Simulation summary

With DFT-PBEsol, we obtain for Si-site Cl at the Σ11 symmetric tilt grain boundary with (113) boundary plane and [1-10] tilt axis in fluorite CoSi2 (one impurity atom per 0.94 nm²) (remark: not checked against measurements) an E_seg,min (from a substitutional site in bulk CoSi2, negative if bound) of -0.81 eV. Calculations on Ti substituting for Si at the coincidence interface of Si-terminated CoSi2(111) with Si-terminated 3C-SiC(111) (one solute atom per 1.10 nm², matched at 9:13 surface cells, rotated by 13.9°, SiC strained by 1.5% and 1.5%) with RPBE (remark: not checked against measurements; an idealized interface, with no sites tried inside the SiC) yield an E_seg,min (from a substitutional site in bulk CoSi2, negative if bound) of -0.58 eV. With DFT-r2SCAN, we obtain for Si substituting for Co at the coincidence interface of Si-terminated CoSi2(111) with Ta-terminated WC-type TaN(0001) (Co-site antisite 1.0 Å from the interface, one per 0.86 nm², 7:12 cell match, 10.9° rotation, TaN strain -2.2% and -2.2%) (remark: not checked against measurements; an idealized interface, with no sites tried inside the TaN) a bulk-to-segregation-site energy difference for the solute, substitutional in bulk CoSi2 as reference (negative = exothermic segregation) of 0.30 eV.